| Crystal | Case | Method | Remark | ΔEB(In 1s, initial state) with respect to the pristine-film In average [eV] | Initial-state In 1s core-level shift (CLS) from the same atom's binding energy in the pristine structure [eV] |
|---|---|---|---|---|---|
| amorphous In-Ga oxide (In:Ga = 2:1) | In atom (bonded to 5 O and 1 H; to 6 O without the defect; 2.06 Å from the defect) at an O vacancy holding two H (charge 0; as two H on metals; the missing O was bonded to 1 In and 2 Ga; nearest metals Ga at 1.9 Å, Ga at 2.0 Å, In at 2.5 Å, In at 3.1 Å and In at 3.3 Å) | r²SCAN | not checked against measurements; a learned potential made the glass; with the core hole its sign may differ | 0.42 | 0.06 |